[r²SCAN+rVV10] cubic CsCuSeS3 (#198): net spin moment = 0.00 μB/atom
[r2SCAN] LiAlO2 (I-42d): net spin moment = 0.00 μB/atom
[optB86b-vdW] monoclinic ordered Ge0.75Si0.25S2 (#11): net spin moment = 0.00 μB/atom
[r2SCAN] trigonal MgCd2Sb2 (magnesium cadmium antimonide) (#164): net spin moment = 0.00 μB/atom